Simulation summary

Calculations on tetragonal La₂Mg₅Ca (space group I4/mmm, #139) with DFT-PBEsol yield a density of states within about 0.2 eV of the Fermi level of 0.800 states/eV per atom, a shear modulus (Hill average) of 16.40 GPa, a Young's modulus (Hill average) of 42.05 GPa, an elastic constant C11 of 57.81 GPa, an elastic constant C12 of 8.32 GPa and an elastic constant C13 of 29.42 GPa.

With DFT-HSE06, we obtain for tetragonal Al₃Rh₂Ir (space group P4/mmm, #123) a density of states within about 0.2 eV of the Fermi level of 0.162 states/eV per atom.

With DFT-HSE06, we obtain for hexagonal NiHf₂AsP (space group P6₃/mmc, #194) a density of states within about 0.2 eV of the Fermi level of 0.163 states/eV per atom.

With v2-sregTM, we obtain for a (010) slab of orthorhombic GaNiPt₄ (space group Cmmm, #65) (11.1 Å thin film) a density of states within about 0.2 eV of the Fermi level of 0.755 states/eV per atom, a spin polarisation near the Fermi level of -36.94 % and a largest spin moment on one atom of 0.886 μB.

With HISS, we obtain for a (110) slab of tetragonal Cr₄Mo₃ (space group I4/mmm, #139) (6.3 Å thin film) a density of states within about 0.2 eV of the Fermi level of 0.564 states/eV per atom.

Calculations on a (010) slab of monoclinic BiCu₂Ba₂S₅ (space group C2/m, #12) (8.1 Å thin film) with DFT-HSE06 yield a density of states within about 0.2 eV of the Fermi level of 0.442 states/eV per atom.

With DFT (LDA), we obtain for the (100) surface of Pd8AgZn2 (space group C2/m) (19.6 Å film) a density of states within about 0.2 eV of the Fermi level of 0.838 states/eV per atom.

With N12, we obtain for tetragonal AlPt₇Ge₂ (space group I4/mmm, #139) a density of states within about 0.2 eV of the Fermi level of 0.436 states/eV per atom.

Calculations on a (110) slab of tetragonal ordered Hf₀.₂₅Zr₀.₇₅N (space group P4/mmm, #123) (9.1 Å thin film) with r²SCAN+SOC yield a density of states within about 0.2 eV of the Fermi level of 0.417 states/eV per atom.

Calculations on a (110) slab of tetragonal Al₅Ni (space group P4/mmm, #123) (3.9 Å thin film) with DFT-PBEsol (remark: doubtful) yield a density of states within about 0.2 eV of the Fermi level of 0.423 states/eV per atom.

With DFT-PBEsol, we obtain for the (001) surface of FeB4 (space group Pnnm) (7.5 Å film) a density of states within about 0.2 eV of the Fermi level of 0.278 states/eV per atom, a spin polarisation near the Fermi level of -0.50 % and a largest spin moment on one atom of 0.796 μB.

Calculations on a (100) slab of tetragonal SnGaAg₂Ba (space group P4/nmm, #129) (9.5 Å thin film) with vdW-DF3-opt2 yield a density of states within about 0.2 eV of the Fermi level of 0.519 states/eV per atom.

With DFT-r2SCAN, we obtain for a (112̄0) thin film of NbCaB₄ (~8 Å thick, outermost Ca replaced by Sr) a density of states within about 0.2 eV of the Fermi level of 0.375 states/eV per atom.

With MGGAC, we obtain for cubic uranium monoantimonide (space group Pm3̄m, #221) a density of states within about 0.2 eV of the Fermi level of 0.784 states/eV per atom, a mean Fermi velocity of 1.608 10⁵ m/s, a spin polarisation near the Fermi level of 77.33 % and a largest spin moment on one atom of 2.856 μB. Experiment gives USb (NaCl type, Fm-3m) an ordered moment of 2.8 μB (for U).

With DFT-HSE06, we obtain for a (110) slab of monoclinic GaZnFe₄ (space group C2/m, #12) (14.0 Å thin film) a density of states within about 0.2 eV of the Fermi level of 0.287 states/eV per atom.

Calculations on a (110) thin film of IrMo (film thickness ~10 Å, {100}-oriented with respect to the parent cubic axes) with vdW-DF-cx yield a density of states within about 0.2 eV of the Fermi level of 0.984 states/eV per atom.

Calculations on Ta5W4Cu (space group P4/mmm) with WC yield a density of states within about 0.2 eV of the Fermi level of 0.817 states/eV per atom.

Calculations on YbPdBi (space group F-43m) with DFT-r2SCAN (remark: doubtful) yield a density of states within about 0.2 eV of the Fermi level of 5.866 states/eV per atom and a mean Fermi velocity of 0.564 10⁵ m/s.

With DFT-r2SCAN, we obtain for a (110) slab of tetragonal ordered InP₀.₅As₀.₅ (space group P4/mmm, #123) (13.9 Å thin film) a density of states within about 0.2 eV of the Fermi level of 0.600 states/eV per atom.

With DFT-PBEsol, we obtain for Hf2IrPd (space group C2/m) a density of states within about 0.2 eV of the Fermi level of 0.662 states/eV per atom.

Calculations on a (100) film of HfRhPtIn (about 8 Å thick, with Pb for the outermost In) with mBEEF yield a density of states within about 0.2 eV of the Fermi level of 0.674 states/eV per atom.

With DFT-r2SCAN, we obtain for a (101̄0) slab of hexagonal In₆Ag₃Sr₂ (space group P6̄2m, #189) (7.3 Å thin film) (remark: doubtful) a density of states within about 0.2 eV of the Fermi level of 0.363 states/eV per atom.

With r²SCAN+SOC, we obtain for a (101̄0) slab of trigonal Sn₄InCu₂Au (space group P3̄m1, #164) (11.3 Å thin film) a density of states within about 0.2 eV of the Fermi level of 0.334 states/eV per atom.

With MS-B86bl, we obtain for a (101) slab of tetragonal RuW₂Ta₃ (space group P4/mmm, #123) (12.1 Å thin film) a density of states within about 0.2 eV of the Fermi level of 0.681 states/eV per atom.

Calculations on a (101̄0) slab of trigonal SnIn₂Rh₂ (space group P3̄m1, #164) (11.5 Å thin film) with DFT-HSE06 yield a density of states within about 0.2 eV of the Fermi level of 0.446 states/eV per atom.

Calculations on a (101) slab of tetragonal Al₃Ru₂ (space group I4/mmm, #139) (12.0 Å thin film) with DFT-PBEsol yield a density of states within about 0.2 eV of the Fermi level of 0.406 states/eV per atom.

Calculations on the (100) surface of TaIr2Cu (space group I4/mmm) (5.9 Å film) with r²SCAN+SOC yield a density of states within about 0.2 eV of the Fermi level of 0.726 states/eV per atom.

Calculations on hexagonal Zn₃CuAu₂Sc₃ (space group P6̄2m, #189) with DFT-r2SCAN yield a density of states within about 0.2 eV of the Fermi level of 0.582 states/eV per atom.

Calculations on yttrium hypocarbide electride with WC (remark: doubtful: the average over energy may be far from the value at the Fermi level itself, and can even change the other way) yield a density of states within about 0.2 eV of the Fermi level of 0.938 states/eV per atom.

With DFT-PBEsol, we obtain for a (112̄0) slab of hexagonal AgPd (space group P6̄m2, #187) (5.6 Å thin film) a density of states within about 0.2 eV of the Fermi level of 0.720 states/eV per atom.

With r²SCAN+SOC, we obtain for the (010) surface of Mo2P3As (space group Cm) (9.4 Å film) a density of states within about 0.2 eV of the Fermi level of 0.644 states/eV per atom.

Calculations on a (101̄0) slab of hexagonal ZnCuY (space group P6̄2m, #189) (18.3 Å thin film) with DFT-PBEsol yield a density of states within about 0.2 eV of the Fermi level of 0.868 states/eV per atom.